At the TASK level, CdCa2P2 (P3m1, trigonal) shows a harmonic average of the effective mass of holes over crystal directions of 0.499 m_0.

At the DFT (r2SCAN) level, Li6NO5I (F-43m, cubic) (remark: doubtful) shows a harmonic average of the effective mass of holes over crystal directions of 2.997 m_0.

At the AM05 level, PNSe (P32, trigonal) (remark: doubtful) shows a harmonic average of the effective mass of holes over crystal directions of 0.864 m_0.

According to DFT-PBEsol, Al2InSc4N7 (R3m, rhombohedral) has a harmonic average of the effective mass of holes over crystal directions of 0.622 m_0, a Voigt–Reuss–Hill shear modulus of 136.7 GPa, a VRH Young's modulus of 339.2 GPa, an elastic stiffness constant C11 of 425.5 GPa and an elastic stiffness constant C12 of 130.9 GPa.

According to TM, Bi2SnSe5 (P1) (remark: doubtful) has a harmonic average of the effective mass of holes over crystal directions of 0.652 m_0.

According to DFT (r2SCAN), CaNaAsO4 (I-4, tetragonal) (remark: doubtful: two programs disagree under PBEsol) has a harmonic average of the effective mass of holes over crystal directions of 6.580 m_0.

At the DFT (LDA) level, Mg4S5O3 (R3, rhombohedral) (remark: doubtful) shows a harmonic average of the effective mass of holes over crystal directions of 2.795 m_0.

According to DFT-PBEsol, Ta2Ba2O7 (C2/m, monoclinic) (remark: doubtful) has a harmonic average of the effective mass of holes over crystal directions of 1.645 m_0.